1. Ti(CH3)Cl2 on N/Ti-terminated TiN(100): rev-vdW-DF2 shortest adsorbate-to-substrate Ti–N bond distance 1.95 Å, shortest Ti_ads–Ti_surf distance 2.81 Å, shortest adsorbate-to-substrate C–Ti bond distance 2.46 Å, shortest adsorbate-to-substrate Cl–Ti bond distance 2.68 Å, Ti–C bond length in the adsorbate 2.12 Å, d_max(C-H) within the adsorbate 1.11 Å